DFT results

1. B atom dissolved interstitially in amorphous TiSi, starting positions at the largest voids, after relaxation, mean over sites: r²SCAN (remark: a learned potential made the glass) electrons lost by B at its resting site (Bader analysis) -1.94 e, Bader volume of B at rest 13.5 Å³, μ(B) at the equilibrium site 0 Bohr magnetons, nearest-neighbor distance of B in the relaxed structure 2.02 Å